Calculated properties

With DFT (r2SCAN), we obtain for C2Hf4SnTe (P-6m2) a minimum hafnium–carbon bond distance d_min of 2.30 Å, a minimum hafnium–tellurium bond distance d_min of 2.92 Å and a minimum hafnium–tin bond distance d_min of 3.07 Å.
Calculations on Au6Mg5Rh (Immm) with DFT (r2SCAN) yield a minimum magnesium–gold bond distance d_min of 2.73 Å and a minimum rhodium–gold bond distance d_min of 2.84 Å.
Calculations on La4N5Nb (I4) with DFT (r2SCAN) yield a minimum niobium–nitrogen bond distance d_min of 1.89 Å and a minimum lanthanum–nitrogen bond distance d_min of 2.47 Å.
With DFT (r2SCAN), we obtain for NiRhZn2 (P4/mmm) a minimum nickel–zinc bond distance d_min of 2.53 Å and a minimum rhodium–zinc bond distance d_min of 2.53 Å.